Simulation summary

r2SCAN ΔSCF on r2SCAN+rVV10 geometries gives a surface Zn atom (bonded to 3 O, and to N of the adsorbate; 1.1 Å below the adsorbate-free surface's top heavy atom; one of 2 alike) beside the adsorbed product of the step O-H* + ZrCp(NMe2)3 → O-Zr(C5H5)(NMe2)2* + HNMe2 on hydroxylated wurtzite ZnO(0001), with 5.6 bridging OH per nm² (coverage 0.92 per nm²) (remark: its lab check passed, but had no case like this; the slab has an unscreened polarization field; the slab's own field lowers the top's lines by roughly 0.2 eV against the substrate's; its calibration, in a metal, may not carry over; the product may have lower forms) a core-level Zn 2p3/2 binding energy (from the vacuum level of the adsorbate-free surface, calibrated to one measured line) of 1024.11 eV. rev-vdW-DF2 predicts that an adatom of Al on free-standing monolayer 1T-SnS2 (remark: a shallow level, mostly set by the cell's size; depends on the cell's size; the adatom has sunk in, nearly as a split interstitial; the same atoms are lower as another defect; such values missed their lab check) has a transition level above valence band (+1/0) of 1.08 eV, a transition level below conduction band (+1/0) of 0.41 eV and a transition level relative to the vacuum level (+1/0) of -5.87 eV. HSE06 hybrid DFT gives V_O near the orthorhombic HfO2(100)/amorphous SiO2 interface (o-HfO2, d = 1.8 Å from interface 2, 3 Hf neighbours) (remark: one site in one model; not converged with the cell's size; this method missed its lab check) an effective correlation energy U (charge +1) of 0.12 eV, an effective correlation energy U (charge 0) of 1.17 eV and an effective correlation energy U (charge -1) of -0.15 eV. r2SCAN meta-GGA gives a freestanding 1.09-nm-thick (112)-oriented thin film of niobium phosphide (space group I41md) (10 atomic planes, different top and bottom terminations (top: Nb), ordered array of 3.4 H adatoms per nm² on the upper surface) (remark: magnetic here, unlike the bulk, perhaps spuriously) a relaxed interlayer spacing (layers 1 and 2 from the top) of 0.097 Å, a relaxed interlayer spacing (layers 2 and 3 from the top) of 1.928 Å and a relaxed interlayer spacing (layers 3 and 4 from the top) of 0.402 Å. r2SCAN meta-GGA gives an O atom (bonded to 2 In and 1 Zn; 3.10 Å from the defect) at two interstitial H from a split H2 (charge 0; as one H on metal and a hydroxyl; the metals nearest to either H are Zn at 1.8 Å, In at 2.0 Å, Zn at 2.5 Å, In at 2.6 Å and In at 2.6 Å) in amorphous In-Zn oxide (In:Zn = 2:1) (remark: such values missed their lab check; a learned potential made the glass) a quadrupole coupling C_Q of ¹⁷O of 5.04 MHz and a field-gradient asymmetry η of 0.43. rev-vdW-DF2 predicts that a 2-atom Rh cluster on the bare m-WO3(001) surface (lowest-energy structure found, unreacted with the surface) (remark: the same calculation in r2SCAN+rVV10 missed its lab check; an atom lies within the surface; a cluster changed between flat and heaped in this method) has a binding energy per atom against isolated adatoms (positive if bound) of 0.08 eV, an energy to detach one atom as an isolated adatom of 0.15 eV, an energy per atom relative to the bulk metal of 2.65 eV and a binding energy per atom against free atoms (positive if bound) of 3.46 eV. RPBE ΔSCF on r2SCAN+rVV10 geometries predicts that a C atom (bonded to H, C and 2 Co, and to 3 Mo of the surface) of intact adsorbed dicobalt hexacarbonyl tert-butylacetylene on bare (110)-oriented molybdenum surface (adsorbate coverage of 0.65 per nm²) (remark: its lab check passed, but had no case like this; partly dissociated, with a bond stretched by over 18%) has a core-level C 1s binding energy (from the Fermi level, calibrated to one measured line) of 284.37 eV. r2SCAN on HSE06 geometries gives Pt on Si's site next to S on Si's site in diamond cubic Si (space group Fd-3m) (charge -1, spin 1/2, about Cs symmetry, nucleus: Si with 1 S at 2.20 Å and 3 Si at 2.32 to 2.39 Å, 3.73 Å from the atom with the most spin, mean of 2 alike) (remark: this charge is never the stable one; the isotropic part lacks core polarization) an isotropic ²⁹Si hyperfine coupling a of -15.8 MHz and an axial ²⁹Si hyperfine coupling b (A∥ = a + 2b) of -1.15 MHz. PBEsol on HSE06 geometries gives a N substitutional on O paired with an Al substitutional on Ge (N_O–Al_Ge) in quartz-type germanium oxide (charge +1, spin 1/2, about C1 symmetry, nucleus: Al with 3 O at 1.68 to 1.89 Å and 1 N at 1.94 Å, part of the defect, 1.94 Å from the atom with the most spin) a quadrupole coupling eQVzz/h of ²⁷Al of -18.0 MHz and a net spin on the atom (in its Voronoi cell) of 0.001 electrons. rev-vdW-DF2 gives CH2OH adsorbed on the Ir(111) surface with 1.9 preadsorbed EtCp ligands per nm² (periodic surface cell of 1.61 square nanometres) a shortest bond from adsorbate C to surface Ir of 2.09 Å, a C-H bond length within the adsorbate of 1.10 Å, a C-O bond length within the adsorbate of 1.47 Å and a O-H bond length within the adsorbate of 0.99 Å. B3LYP-D4/C-PCM predicts that the second intermediate along the pathway by which HF breaks the In–P bond of In(OH)2(H2O)-PH2 (a cluster representing InP) in water (6 further explicit waters, etchant at 1 mol/L, a path on which the metal first binds the new group; at this point: with the bond whole and a new group other than water on the metal) has a In-P distance (bond to the leaving group) of 2.746 Å, a In-F distance (new bond) of 2.124 Å and an angle between the new bond and the bond to the leaving group of 93 degrees. HSE06 ΔSCF on r2SCAN+rVV10 geometries predicts that an N atom (in a molecule with no bond to the surface; bonded to 2 C; accepting an H bond from O) of intact adsorbed imidazole on silylated SiO2 (α-cristobalite, (101) face) with 2.4 –OSi(CH₃)₃ and 2.4 residual OH per nm² (adsorbate coverage of 0.61 per nm²) (remark: not checked against measurements; one of several forms of this termination) has a core-level N 1s binding-energy shift (relative to N bonded to 2 C in gaseous imidazole) of -0.44 eV. optB86b-vdW on r2SCAN geometries predicts that a Pd substitutional on Mo (Pd_Mo) in molybdenum monocarbide (space group P-6m2) (remark: not checked against measurements) has a solution energy (against bulk Pd and bulk Mo) of 3.17 eV. r2SCAN ΔSCF on HSE06 geometries predicts that a Si atom (bonded to 1 H at 1.47 Å, 2 Si at 2.34 to 2.35 Å and 1 Ge at 2.38 Å; bonded to the added H; 4.6 Å into the Si0.75Ge0.25 from the Si0.75Ge0.25/SiO2 interface at the channel's upper face) at a Si vacancy with added 4 H (charge 0; 3.0 Å into the Si0.75Ge0.25 from the Si0.75Ge0.25/SiO2 interface at the channel's upper face) in a stack of HfO2/SiO2 on strained Si0.75Ge0.25(001) with the in-plane lattice constant of Si (remark: atoms' shifts narrowly missed their lab check; one small model of the interface; the alloy is an ordered stand-in; the frozen core made Si's shifts 12% too large in test molecules) has a core-level Si 2p binding-energy shift (relative to the mean line inside the Si0.75Ge0.25 without the defect) of -0.01 eV. HSE06 on r2SCAN geometries gives a Zn atom (bonded to 4 O; 3.59 Å from the defect) at an O vacancy (charge +2; the missing O was bonded to 1 In and 3 Zn; nearest metals Zn at 2.5 Å, In at 2.8 Å, Zn at 2.9 Å, Zn at 3.0 Å and Zn at 3.1 Å) in In-Zn-O in the amorphous phase (In:Zn at. ratio 1:2) (remark: such values missed their lab check; a learned potential made the glass) a quadrupole coupling C_Q of ⁶⁷Zn of 17.0 MHz. rev-vdW-DF2//r2SCAN+rVV10 predicts that the reaction H(g) → H(surface) on H-covered Ru(10-10) at a coverage of 13.1 H atoms/nm², starting from the clean surface (in-plane supercell area: 0.92 nm2) (remark: r2SCAN+rVV10 missed its lab check; r2SCAN+rVV10's magnetism here may be an artefact) has a mean reaction energy (from zero up to this coverage) of -2.97 eV. HSE06 (partly with r2SCAN force constants) + T-matrix and Boltzmann transport gives a Cr substitutional on Ga (Cr_Ga) in monoclinic gallia (Ga octahedral site, q=+1, 2 unpaired spins, no phonon scattering by free carriers, 1E20 cm-3) (remark: the same calculation in r2SCAN missed its lab check on dopants that give free carriers; leaves out scattering by the defect's spin or reorientation; the change in the bonds probably reaches beyond the atoms calculated) a mean phonon-defect scattering rate from the mass change alone (1.5 THz) of 0.027 ns⁻¹, a mean phonon-defect scattering rate from the mass change alone (2 THz) of 0.098 ns⁻¹, a mean phonon-defect scattering rate from the mass change alone (3 THz) of 0.50 ns⁻¹, a mean phonon-defect scattering rate from the mass change alone (4 THz) of 4.1 ns⁻¹ and a mean phonon-defect scattering rate from the mass change alone (6 THz) of 8.4 ns⁻¹. transition-state theory on r2SCAN+rVV10 gives an isolated Pt adatom at the B-type step (triangular microfacet) on Os(0001) (remark: this method missed its lab check on barriers) a rate per path of hopping along the step's foot (25 °C) of 0.18 s⁻¹, a rate per path of hopping along the step's foot (100 °C) of 63 s⁻¹, a rate per path of hopping along the step's foot (250 °C) of 50000 s⁻¹ and a rate per path of hopping along the step's foot (400 °C) of 2e+06 s⁻¹. HSE06 on r2SCAN+rVV10 geometries gives a freestanding ZrO2 membrane with (100) faces and 6 cation layers, derived from the centrosymmetric Pbcn polymorph (Miller indices referred to a 5.0 × 5.6 × 5.2 Å cell, 1 HF adsorbed per 29 Å² surface cell on each side) (remark: not checked against measurements) an energy of the crystal that it was cut from relative to the bulk monoclinic (P21/c) phase of 112.1 meV per cation. PBEsol ΔSCF on HSE06 geometries gives an O atom (bonded to 2 Ga at 1.82 Å and 1 Zn at 1.92 Å; 3.0 Å from the defect's centre; 2.5 Å into the amorphous InGaZnO4 from the interface) at an O vacancy with added S (charge 0; 2.6 Å into the amorphous InGaZnO4 from the interface) in a stack of amorphous InGaZnO4 capped with amorphous Al2O3 (remark: atoms' shifts narrowly missed their lab check; one small model of the interface) a core-level O 1s binding-energy shift (relative to the mean line inside the amorphous InGaZnO4 without the defect) of 0.37 eV, an initial-state part of the O 1s shift (relative to the mean line inside the amorphous InGaZnO4 without the defect) of -0.13 eV and a final-state (screening) part of the O 1s shift (relative to the mean line inside the amorphous InGaZnO4 without the defect) of 0.50 eV. r2SCAN on HSE06 geometries predicts that a Ta substitutional on Hf paired with a Sr substitutional on Hf (Ta_Hf–Sr_Hf) in monoclinic hafnium dioxide (space group P21/c) (charge -2, spin 1/2, about C1 symmetry, nucleus: O with 3 Hf at 2.06 to 2.33 Å and 1 Ta at 2.29 Å, 2.29 Å from the atom with the most spin) (remark: in a test radical the isotropic part was over 25% off the all-electron value) has an isotropic ¹⁷O hyperfine coupling a of -3.52 MHz and an axial ¹⁷O hyperfine coupling b (A∥ = a + 2b) of -3.37 MHz. DD-r2SCAN gives interstitial H paired with an Al substitutional on Zr (H_i–Al_Zr) in HZO (space group Pc) (spin state with total moment 0 μB for defect charge 0 and 1 μB for defect charge -1) (remark: one charge is never the lowest (negative U)) a mass-weighted displacement ΔQ between the charge states (0/-1) of 2.29 amu^½ Å and a largest displacement of an atom between the charge states (0/-1) of 0.21 Å. PBEsol on HSE06 geometries predicts that a Ta substitutional on Sn paired with a Ga substitutional on Sn (Ta_Sn–Ga_Sn) in cassiterite (stannic oxide) (charge +1, spin 1/2, about Cs symmetry, nucleus: Sn with 6 O at 2.00 to 2.19 Å, 2.19 Å from the atom with the most spin) (remark: the isotropic part lacks core polarization) has an isotropic ¹¹⁹Sn hyperfine coupling a of 128 MHz and an axial ¹¹⁹Sn hyperfine coupling b (A∥ = a + 2b) of 3.03 MHz. ωB97X-D3(BJ) predicts that Ir(acac)(CO)2(g) + CH3SH(g) → Ir(CH3S)(CO)2(g) + Hacac(g) (Hacac: acetylacetone (enol), acac: acetylacetonate) has a Ir-S distance (new bond in the first product) of 2.28 Å, a Ir-S Mayer bond order (new bond in the first product) of 0.85, a Hirshfeld charge on the Ir in the first product of 0.00 e, a H-O distance (new bond in the second product) of 1.01 Å and a H-O Mayer bond order (new bond in the second product) of 0.86. r2SCAN+rVV10 predicts that the etch step (*Ge)2Ge(OH)2 + H2O(g) + NH3(g) → (*Ge)Ge(OH)3 + *GeH + NH3(g) (H2O breaking the Ge-Ge back bond, with NH3 as the proton's relay; once the site has reacted with 1 H2O) on H/Ge(100)-(2×1) with H-Ge-Ge-H dimers (lateral cell size: 1.28 nm²) (remark: its k-points omit Γ, so the gap may be too wide) has a highest occupied level of the slab (before the step, relative to vacuum) of -4.95 eV, a lowest unoccupied level of the slab (before the step, relative to vacuum) of -3.51 eV, a highest occupied level of the slab (after the step, with any gaseous product gone, relative to vacuum) of -5.03 eV and a lowest unoccupied level of the slab (after the step, with any gaseous product gone, relative to vacuum) of -3.56 eV. r2SCAN+rVV10 predicts that a single Ta adatom on bare CoSi2(111), ending in a Si-Co-Si trilayer (remark: this method missed its lab check on barriers) has a hopping diffusion barrier in the easiest direction of 2.549 eV. HSE06 + one-dimensional multiphonon theory predicts that a Sn substitutional on La (Sn_La) in hexagonal lanthanum(III) oxide (space group P-3m1) (M_tot = 0 μ_B at q = +1, M_tot = 1 μ_B at q = 0, metastable state at q = +1) (remark: one charge is never the lowest (negative U); other routes probably dominate; such values missed their lab check badly, and real capture can be far faster) has a direct multiphonon capture cross-section at 300 K (electron capture at charge +1) of 4.5e-18 cm², a direct multiphonon capture cross-section at 150 K (electron capture at charge +1) of 1.6e-18 cm², a direct multiphonon capture cross-section at 450 K (electron capture at charge +1) of 9.3e-18 cm², a direct multiphonon capture coefficient at 300 K (electron capture at charge +1) of 5.1e-11 cm³/s and an activation energy of the capture cross-section near 300 K (electron capture at charge +1) of 0.05 eV. r2SCAN+rVV10 with HSE06 band edges gives a Pb substitutional on Cd (Pb_Cd) in wurtzite cadmium selenide (space group P63mc) (remark: a further charge may be stable) a lowest stable charge of 0.00 e. LAK on r2SCAN geometries predicts that an O atom (bonded to 4 In; 2.62 Å from the defect) at an O vacancy holding one H (charge +1; as H on metal; the missing O was bonded to 4 In; nearest metals In at 2.2 Å, In at 2.3 Å, In at 2.3 Å, In at 2.6 Å and In at 3.9 Å) in amorphous In2O3 (a-In2O3) (remark: such values missed their lab check; a learned potential made the glass) has a quadrupole coupling C_Q of ¹⁷O of -2.35 MHz. HISS predicts that a Ga vacancy near the interface of pseudomorphic Al0.5Ga0.5N on GaN(0001) (1.6 Å into the GaN from interface 2, the N face, (000-1), of GaN against Al0.5Ga0.5N, at a site bonded to 4 N, Fermi level at the VBM of GaN, against α-Ga) (remark: one site in one model; the defect moves or rebonds away from this site; a hybrid's energy for a metal is a doubtful reference; not checked against measurements) has a formation energy (charge +4) of 4.51 eV and a formation energy (charge +2) of 6.28 eV. HSE06 hybrid DFT predicts that an Y substitutional on Ti (Y_Ti) in anatase titania (space group I41/amd) (charge 0, spin 1/2, about C2v symmetry, nucleus: O with 3 Ti at 1.91 to 2.00 Å, 2.67 Å from the atom with the most spin, mean of 4 alike) (remark: a lower, rearranged state exists) has an isotropic ¹⁷O hyperfine coupling a of -9.59 MHz, an axial ¹⁷O hyperfine coupling b (A∥ = a + 2b) of -6.35 MHz, a net spin on the atom (in its Voronoi cell) of 0.035 electrons, a net s spin on the atom (in its PAW sphere) of 0.001 electrons and a net p spin on the atom (in its PAW sphere) of 0.032 electrons. HISS predicts that a B substitutional on Si (B_Si) in beta-silicon carbide (spin state with total moment 1 μB for defect charge 0 and 0 μB for defect charge -1) (remark: the carrier changes its orbital on the way; from an extrapolated curve; such barriers missed their lab check, and real ones can be far lower) has a Marcus capture barrier (electron capture at charge 0) of 0.12 eV, a classical capture barrier from the configuration-coordinate curves (hole capture at charge -1) of 0.03 eV and a Marcus capture barrier (hole capture at charge -1) of 0.04 eV.